| Compound | Symmetry | Case | Functional | Remark | Result |
|---|---|---|---|---|---|
| Pd8AuBi2 | Imm2 | - | DFT (r2SCAN) | - | field gradient Vzz (Au) -7.53 ×10²¹ V/m²; field gradient's asymmetry (Au) 0.81; quadrupole coupling size (Au) 99.5 MHz; highest NQR line (Au) 54.9 MHz |
| Rb2MnI5 | I4mm | - | r²SCAN + SOC | - | orbital moments (spins along a, Mn) 0.055 μB |
| rhombohedral Mg3Si9B36C | R3m | 600 K | DFT (r2SCAN) | - | lattice thermal conductivity (a) 1.9 W/(m K); lattice thermal conductivity (b) 1.9 W/(m K); lattice thermal conductivity (c) 1.4 W/(m K) |
| amorphous Si3N4 | - | interstitial C | hybrid DFT (HSE06) | this method missed its lab check in oxides; a learned potential made the glass | standard deviation over sites of the vertical level above valence band (charge +2 to +1) 0.58 eV; standard deviation over sites of the vertical level above valence band (charge +1 to 0) 0.78 eV; standard deviation over sites of the vertical level above valence band (charge 0 to +1) 0.38 eV; standard deviation over sites of the vertical level above valence band (charge -1 to -2) 0.81 eV; standard deviation over sites of the vertical level above valence band (charge -2 to -1) 0.23 eV |
| monoclinic La4NiIr | C2/m | - | DFT (r2SCAN) | - | quadrupole coupling size (Ir) 175 MHz; highest NQR line (Ir) 89.0 MHz |
| cubic Ba2As | Fm-3m | - | r²SCAN+rVV10 | - | nearest neighbours (Ba–As) 3.38 Å |
| monoclinic Sr2Sn2N | P21/m | - | r²SCAN+rVV10 | - | elastic constant (C15) -1.2 GPa |
| hexagonal La2Co2Te | P63/mmc | - | r²SCAN + SOC | - | orbital moments (spins along c, La) -0.006 μB; orbital moments (spins along a, La) -0.011 μB |
| tetragonal VTe4 | P4/nbm | - | r²SCAN + SOC | - | magnetic anisotropy constant 0.39 MJ/m³; magnetic anisotropy energy 0.35 meV per magnetic atom |
| monoclinic Mo2Rh5Pt2 | C2/m | - | DFT (r2SCAN) | - | field gradient's asymmetry (Mo) 0.34; field gradient Vzz (Pt) 5.95 ×10²¹ V/m²; field gradient's asymmetry (Pt) 0.25 |
| orthorhombic Sr2CoO4 | Pmmn | - | hybrid DFT (HSE06) | - | calculated gap of one spin 2.16 eV |
| rhombohedral PaNpO4 | R-3m | - | r²SCAN shifted to the HSE06 gap | - | calculated onset above band gap 0.10 eV; onset of direct absorption at 10 per μm 1.62 eV; direct absorption at 589 nm 26 per μm |
| tetragonal MnCuAu2 | P4/mmm | 197Au Mössbauer effect | DFT (r2SCAN) | - | quadrupole splitting (Au) -0.58 mm/s; field gradient Vzz (Au) -5.42 ×10²¹ V/m²; field gradient's asymmetry (Au) 0.00 |
| monoclinic HfO2 | - | complex of a tungsten dopant on a hafnium site and the oxygen self-interstitial | DFT (r2SCAN) | - | metastable transition level above valence band (+4/+3) -0.29 eV |
| orthorhombic Mn2Fe3Ga3 | Pmmm | - | r²SCAN + SOC | - | orbital moments (spins along a, Mn) 0.016 μB; orbital moments (spins along b, Mn) 0.018 μB |
| tetragonal LiScO2 | I41/amd | zirconium dopant on a scandium site, under the most favorable growth conditions for the defect | r²SCAN with HSE06 band edges | further charges may be stable | formation energy with Fermi level at valence band top (charge 0) 0.75 eV |
| hexagonal La3MnAlSe7 | P63 | - | DFT (r2SCAN) | - | mean field temperature 293 K; magnon bandwidth 30 meV; fastest magnon speed 15 km/s |
| monoclinic Cu2MgSiSeS3 | Cm | - | DFT (r2SCAN) | - | rms displacement along one axis at 0 K (Cu) 0.053 Å; rms displacement along one axis at 0 K (Mg) 0.062 Å; rms displacement along one axis at 0 K (Si) 0.048 Å; rms displacement along one axis at 0 K (Se) 0.042 Å; rms displacement along one axis at 0 K (S) 0.050 Å |
| orthorhombic CaSnO3 | Pnma | antimony dopant on a tin site, under the most favorable growth conditions for the defect | r²SCAN with HSE06 band edges | further charges may be stable | formation energy with Fermi level in mid gap -1.01 eV |
| amorphous S81Sb19 | - | - | r²SCAN+rVV10 | - | mean coordination 2.190; formation energy -0.051 eV/atom |
| cubic WN2 | Fd-3m | tantalum dopant on a tungsten site, reservoirs: phases into which the host would decompose | r²SCAN with HSE06 band edges | - | formation energy with Fermi level in mid gap 1.67 eV |
| rocksalt YSb | - | - | optB86b-vdW | - | isotropic Poisson's ratio 0.251; elastic constant C12 16.1 GPa; elastic constant C13 16.1 GPa |
| dolomite-type BaTi(BO3)2 | R-3 | lanthanum dopant on a barium site, under the most favorable growth conditions for the defect | r²SCAN with HSE06 band edges | further charges may be stable; The perfect crystal gains by a distortion that a defect or a carrier set off in another calculation, so it is probably unstable at 0 K, and these numbers are for the undistorted form | formation energy with Fermi level in mid gap -0.70 eV |
| cubic NaBa4Sb3O12 | Im-3m | manganese dopant on an antimony site, under the most favorable growth conditions for the defect | r²SCAN with HSE06 band edges | - | formation energy with Fermi level in mid gap 1.45 eV |